- Ni2IrZnB (P4/mmm): r2SCAN shortest Ni–B distance 1.91 Å, shortest Ir–B distance 2.00 Å, shortest Ir–Zn distance 2.70 Å
- Ba2Ag8Se7 (Pmn21): r2SCAN nearest-neighbour Se–Se distance 2.46 Å, shortest Ag–Se distance 2.56 Å, shortest Ba–Se distance 3.28 Å
- Mg2GeI6 (P-31m): r2SCAN+rVV10 shortest Mg–I distance 2.93 Å, shortest Ge–I distance 2.99 Å
- AcMgSnBr (R-3m): r2SCAN+rVV10 shortest Mg–Sn distance 2.93 Å, shortest Ac–Br distance 3.22 Å